* normal-density SiO2 continuous random network generated by bond switching, one Ar atom, closest guest–host pair Ar···O at 2.62 Å, in one cell's bottleneck, bounded by a ring of 8 Si plus 8 O and centred 2.03 Å from the nearest atom of the glass without the guest: r2SCAN+rVV10 (remark: this method missed its lab check on average over such films; the glass is a bond-switching model) activation energy of permeability (peak of the lowest-barrier path across the glass, gas-phase reference) 1.21 eV, diffusion activation energy ED (maximum along the most favourable pathway through the glass, measured from the most stable site) 1.48 eV, zero-point energy correction to the permeation barrier 0.02 eV